r2SCAN+rVV10 run on surface-fluorinated monoclinic ZrO2(-111) (F coverage: 18.0 atoms/nm²), reaction Zr* + TMEDA(g) → Zr(TMEDA)* (TMEDA = tetramethylethylenediamine) at a top Zr atom (originally bonded to already come out onto the surface, 6.4 Å from its site, and has 6 F), rebuilt surface, 1.33 nm² simulation cell (remark: not checked against measurements; the surface has many rebuilt forms, and lower ones may exist; the surface is metastable, as it has a lower form) finished: energy change on ligand uptake = -2.77 eV
DD-RSH-CAM run on SeZn, Sb_{Se} finished: nearest-neighbour distance dNN of Sb (neighbour: Zn), charge +3 = 2.70 angstrom, antimony displacement from the lattice site in the +3 charge state = 1.28 angstrom, nearest-neighbour distance dNN of Sb (neighbour: Zn), charge +1 = 2.62 angstrom, antimony displacement from the lattice site in the +1 charge state = 0.07 angstrom, nearest-neighbour distance dNN of Sb (neighbour: Zn), charge 0 = 2.55 angstrom, antimony displacement from the lattice site in the 0 charge state = 0.05 angstrom
B2GP-PLYP-D3(BJ)//ωB97X-D3(BJ) run on gas-phase EI fragmentation Ga(O)H + e⁻ → [GaH]⁺ + O + 2e⁻ (remark: not checked against measurements) finished: thermochemical reaction threshold ΔE(0 K) = 12.80 eV
PBEsol ΔSCF on r2SCAN+rVV10 geometries run on clean TiN(100) surface, C atom (bonded to H and 2 C; one of 4 alike) of intact adsorbed benzotriazole, θ = 0.86 nm⁻² (remark: its lab check passed, but had no case like this) finished: C 1s binding energy (referenced to the Fermi level, calibrated to one measured line) = 284.60 eV